compound; symmetry; case; functional; remark; result
InAl3AsSb3; Cm, #8; under 3 GPa; GW (G0W0 from HSE06); -; theoretical smallest direct gap 1.431 eV
Zr2AlN3; Immm, #71; -; MACE-MPA-0 (machine-learned potential); without LO-TO splitting; top optical phonon 503 cm⁻¹
Ba2CaO3; C2/c, #15; sheared by +3.6% between the [001] and [010] axes; r²SCAN; -; static permittivity 23
gallium mononitride; -; under uniaxial strain of -2.4% in the [1-100] direction; Stillinger-Weber (force field); -; "energy relative to the unstrained cell 5.835 meV/atom; uniaxial stress, positive in tension -6.708 GPa"
CaInSeS; R3m, #160; -; HSE06; without LO-TO splitting; top optical phonon 222 cm⁻¹
Ni5Pt3Al2; Pm, #6; -; PBEsol; -; bulk modulus 224 GPa
TlIrTe2; P-3m1, #164; at the lattice parameters of KIrTe2; HISS; -; density of states within about 0.2 eV of the Fermi level 0.117 states/eV per atom
ZrMo2S8; C2/m, #12; -; rVV10; -; lowest optical phonon at the zone centre (negative if imaginary) 46.49 cm⁻¹
Zn2HgSeTe2; Cm; -; HSE06; without LO-TO splitting; top optical phonon 202 cm⁻¹
Na2BiInS4; P2/m; on the lattice of Na2BiInSe4; LDA; -; theoretical smallest direct gap 1.409 eV
palladium(IV) oxide; P6_3mc, #186; -; M06-SX; -; theoretical smallest direct gap 3.429 eV
VWS2Te2; P3m1, #156; -; r²SCAN; -; net moment 0.2 μB per atom
SrCaO2; I4_1/amd, #141; under uniaxial strain of +1.5% in the [110] direction; HSE06; -; theoretical band gap 5.0 eV
Mn5Pb; Cmmm, #65; -; PBEsol+DMFT; -; "largest lasting moment of a d shell in the paramagnet 3.133 μB; largest instantaneous moment of a d shell 3.363 μB"
Hf2S; P63/mmc; +2.4% biaxial strain in the (10-10) plane; HSE06; -; theoretical band gap 0.0 eV
LiCuGa2Se4; I-42m, #121; -; PET-OMAD-S (machine-learned potential); -; "shear modulus (Hill average) 23.16 GPa; Young's modulus (Hill average) 60.58 GPa; elastic constant C11 71.75 GPa; elastic constant C12 44.87 GPa; elastic constant C13 41.00 GPa; elastic constant C33 75.26 GPa"